DFT results

alpha-VIr was studied in MS1, where its density of states within about 0.4 eV of the Fermi level equals 0.604 states/eV per atom. VWIr4 (P2/c) (SL with (m, n) = (2, 2)) was studied in DFT (PBEsol), where its density of states within about 0.4 eV of the Fermi level equals 0.889 states/eV per atom. Within r2SCAN meta-GGA, BaSiGe (P2/m) (1 + 1 superlattice) is found to have a density of states within about 0.4 eV of the Fermi level of 0.198 states/eV per atom. Within DFT (PBEsol), FeCo2Ni2 (P4/n) (SL with (m, n) = (2, 2)) is found to have a density of states within about 0.4 eV of the Fermi level of 1.113 states/eV per atom, a spin polarisation near the Fermi level of -52.93 % and a largest spin moment on one atom of 2.619 μB.